First-principles data

1. Sr2Li2HfSe5 (C2/m): Hartree-Fock theoretical band gap E_g 7.1 eV
2. Ni3Cu (R-3m): HSEsol theoretical band gap E_g 0.0 eV
3. AlBN2 (R3m), +1% biaxial strain in the (0001) plane: DD-PBE0 theoretical band gap E_g 4.8 eV
4. LaHTeSe (Pm): N12-SX theoretical band gap E_g 2.6 eV
5. Cd3Pt4Hg (I4/mmm), on the lattice of Cd3Pt4Zn: HSE12 theoretical band gap E_g 0.0 eV
6. cubic strontium nickelate: HSE06 hybrid DFT theoretical band gap E_g 0.0 eV
7. Mg3ZnSe2Te2 (R3m): r2SCAN+SOC theoretical band gap E_g 1.7 eV
8. Sr3VPO8 (R3m): r2SCAN+D3(BJ)-ATM theoretical band gap E_g 4.3 eV